Calculated properties

| compound | case | theory | remark | reaction threshold energy from thermochemistry at 0 K [eV] |
|---|---|---|---|---|
| gas-phase ion-pair formation e⁻ + YCl2(NHMe) → YCl(NHMe)⁺ + Cl⁻ + e⁻ | - | ωB97M-V//ωB97X-D3(BJ) | not checked against measurements | 7.73 |
| the gas-phase ion-pair formation e⁻ + GeClBr → GeBr⁺ + Cl⁻ + e⁻ | - | r2SCAN-D4//ωB97X-D3(BJ) | not checked against measurements | 7.89 |
| the gas-phase dissociative electron attachment e⁻ + Co(OMe) → Co + OCH3⁻ | - | r2SCAN-D4//ωB97X-D3(BJ) | not checked against measurements; a ground state's spin is unsure | 1.52 |
| ion-pair production in the gas phase (e + Si2HCl5 → SiHCl2⁺ + SiCl3⁻ + e) | parent molecule: pentachlorodisilane | PBE0-D3(BJ)//ωB97X-D3(BJ) | not checked against measurements | 8.25 |
| the gas-phase ion-pair formation e⁻ + CH2(SiCl3)2 → SiCl3CH2SiCl2⁺ (rearranged) + Cl⁻ + e⁻ | parent molecule: bis(trichlorosilyl)methane | B2GP-PLYP-D3(BJ)//ωB97X-D3(BJ) | not checked against measurements | 7.88 |
| the gas-phase dissociative ionization e⁻ + SiPhF3 → SiPhF2 + F⁺ + 2 e⁻ | - | r2SCAN-D4//ωB97X-D3(BJ) | not checked against measurements | 24.35 |
| gas-phase ion-pair formation e⁻ + AcOnBu → CH3CH2CH2CH2O⁻ + CH3CO⁺ + e⁻ | parent molecule: butyl acetate | ωB97M-V//ωB97X-D3(BJ) | not checked against measurements | 9.45 |
| the gas-phase dissociative ionization e⁻ + SeH(SH) → SeH + SH⁺ + 2 e⁻ | - | CCSD(T)//ωB97X-D3(BJ) | not checked against measurements | 12.64 |
| dissociative electron capture by gaseous TaFCl2 to give TaCl2⁻ and atomic fluorine | - | B2GP-PLYP-D3(BJ)//ωB97X-D3(BJ) | not checked against measurements; a ground state's spin is unsure | 4.87 |
| electron-induced heterolytic cleavage InHFCl → InFCl⁺ + H⁻ in the gas phase | - | PBE0-D3(BJ)//ωB97X-D3(BJ) | not checked against measurements | 10.70 |
| gas-phase dissociative ionization e⁻ + GeH3(NEt2) → GeH3 + NEt2⁺ (rearranged) + 2 e⁻ | - | ωB97M-V//ωB97X-D3(BJ) | not checked against measurements | 8.01 |
| gas-phase negative ion formation via e⁻ + IrO2F → IrO2 + F⁻ | - | r2SCAN-D4//ωB97X-D3(BJ) | not checked against measurements | 1.14 |
| HfCl2(NCO)⁺ formation from gas-phase HfCl3(NCO) (e⁻ + HfCl3(NCO) → HfCl2(NCO)⁺ + Cl + 2e⁻) | - | r2SCAN-D4//ωB97X-D3(BJ) | not checked against measurements | 12.84 |
| gas-phase dissociative electron attachment e⁻ + SnMe2F → SnMeF⁻ + CH3 | - | CCSD(T)//ωB97X-D3(BJ) | not checked against measurements | 0.36 |
| the gas-phase dissociative ionization e⁻ + TeO(OH) → Te(OH) + O⁺ + 2 e⁻ | - | PBE0-D3(BJ)//ωB97X-D3(BJ) | not checked against measurements | 17.59 |
| gas-phase ion-pair formation e⁻ + Sn(CH2SiMe3)Cl3 → Sn(CH2SiMe3)Cl2⁺ + Cl⁻ + e⁻ | - | B2GP-PLYP-D3(BJ)//ωB97X-D3(BJ) | not checked against measurements | 7.52 |